Compound, Space group, Theory, Surface energy [J/m^2]
SrSeO4 (114) surface, "I4_1/a, tetragonal", r2SCAN meta-GGA, 0.61
Zn3Te2S (010) surface, "Cc, monoclinic", r2SCAN+rVV10, 0.48
Zr2TlC (10-10) surface, "P6_3/mmc, hexagonal", r2SCAN meta-GGA, 1.70
pyrochlore Y2Hf2O7 (331) surface, -, r2SCAN meta-GGA, 1.31